{"compound": "Ca3Cu2O5(010) surface", "space_group": "Immm, No. 71", "system": "3.8 Å film", "method": "optPBE-vdW", "vacuum work function [eV]": 4.38}
{"compound": "Zr3O", "space_group": "R-3c, No. 167", "method": "rev-vdW-DF2", "electronic DOS in a window of about ±0.4 eV centered on the Fermi energy [states/eV per atom]": 0.619}
{"compound": "La2Y4Sn3O2(101) surface", "space_group": "I4/mmm, No. 139", "system": "13.7 Å film", "method": "GGA-PBEsol", "electronic DOS in a window of about ±0.2 eV centered on the Fermi energy [states/eV per atom]": 0.689}
{"compound": "Zr5InPb3", "space_group": "P6_3/mcm, No. 193", "system": "Na_{Zr} (7-fold site), 1 in 20", "method": "GGA-PBEsol", "ΔE_sub [eV]": 1.43}
{"compound": "Ca2BiSbSe4F2", "space_group": "Imma, No. 74", "method": "mBEEF", "remark": "doubtful: it includes the strain energy of another functional's geometry", "excess enthalpy over a mechanical mixture of P4/nmm CaBiSe2F and P4/nmm CaSbSe2F [meV atom⁻¹]": 3.253}
{"compound": "BaRhIrSn2", "space_group": "P4/nmm", "system": "neutral Ir-on-Rh antisite, 30-atom cell, from the pure elements", "method": "rVV10", "remark": "doubtful: it includes the strain energy of another functional's geometry", "E_form [eV]": 0.39}
{"compound": "WFePt2(100) surface", "space_group": "I4/mmm, No. 139", "system": "7.5 Å film", "method": "DFT-LDA", "magnetization M [μB per atom]": 0.53}
{"compound": "K2MgGeS4(100) surface", "space_group": "C2, No. 5", "system": "10.6 Å film", "method": "rMS-RPBEl", "calculated E_g [eV]": 2.89}
{"compound": "Ir2NiO6(001) surface", "space_group": "P4_2/mnm, No. 136", "system": "9.2 Å film", "method": "DFT-LDA", "calculated E_g [eV]": 0.00}
{"compound": "ordered Mg0.5Cd0.5S", "system": "(010) film, about 13 Å thick, with Hg for the outermost Mg", "method": "MS1", "remark": "doubtful", "vacuum work function [eV]": 4.91}
{"compound": "Au4In3SnSb4", "space_group": "Cm, No. 8", "system": "V_{In}^{×} (next to 4 Au, 3 Sb and 3 Sn), 36-atom cell", "method": "BEEF-vdW", "electronic DOS in a window of about ±0.4 eV centered on the Fermi energy [states/eV per atom]": 0.389}
{"compound": "CoRhF6(11-20) surface", "space_group": "R-3, No. 148", "system": "12.4 Å film", "method": "HISS", "magnetization M [μB per atom]": 0.50}
{"compound": "Y6BSe3S2", "space_group": "C2/m, No. 12", "method": "MVS", "electronic DOS in a window of about ±0.4 eV centered on the Fermi energy [states/eV per atom]": 0.327}
{"compound": "NaCd4As3", "space_group": "R-3m", "system": "(11-20) surface, 8.9 Å film", "method": "HSE", "ionization potential (IP) [eV]": 4.70}
{"compound": "Fe2Co2Al7(010) surface", "space_group": "C2/m, No. 12", "system": "3.7 Å film", "method": "HSE", "remark": "doubtful", "vacuum work function [eV]": 4.29}
{"compound": "Ba4GeP", "space_group": "P4/mmm, No. 123", "system": "As_{P}, 1 in 4", "method": "MS0", "electronic DOS in a window of about ±0.4 eV centered on the Fermi energy [states/eV per atom]": 0.518}
{"compound": "HP-bismuth trioxide", "system": "Ge_{Bi} (3-fold site), 1 in 16", "method": "r²SCAN", "lattice parameter along the a axis [angstrom]": 7.796, "unit-cell edge length c [angstrom]": 6.128, "mean dopant-site bond length (CN = 3) [angstrom]": 1.801, "atomic volume change ΔΩ/Ω_0 [%]": 0.523}
{"compound": "MgScCu2", "space_group": "P6_3/mmc, No. 194", "method": "MS-B86bl", "electronic DOS in a window of about ±0.2 eV centered on the Fermi energy [states/eV per atom]": 0.693}
{"compound": "YScInAl", "space_group": "P4mm, No. 99", "system": "Ga_{In}, 1 in 8", "method": "GGA-PBEsol", "ΔE_sub [eV]": -0.15}
{"compound": "ordered Sr0.5Ca0.5Ag", "space_group": "Pmma, No. 51", "method": "r²SCAN", "lattice parameter along the a axis [angstrom]": 4.703, "unit cell dimension b [angstrom]": 4.275, "unit-cell edge length c [angstrom]": 11.63}
{"compound": "RbSb(001) surface", "space_group": "P2_12_12_1, No. 19", "system": "19.1 Å film", "method": "GGA-PBEsol", "calculated E_g [eV]": 0.72, "experiment": "bulk RbSb (P212121): band gap 0.88 eV"}
{"compound": "WSnS2Te2", "space_group": "Cm, No. 8", "method": "rVV10", "electronic DOS in a window of about ±0.4 eV centered on the Fermi energy [states/eV per atom]": 0.478}
{"compound": "galena (lead sulphide)", "space_group": "Fm-3m, No. 225", "system": "As_{Pb}, 1 in 16", "method": "r²SCAN", "lattice parameter along the a axis [angstrom]": 5.979, "mean dopant-site bond length (CN = 6) [angstrom]": 2.902, "atomic volume change ΔΩ/Ω_0 [%]": 0.143}
{"compound": "HfZrV2Se8", "space_group": "C2/m, No. 12", "system": "sheet, 2 layers", "method": "HSE06+D3(BJ)", "magnetization M [μB per atom]": 0.20}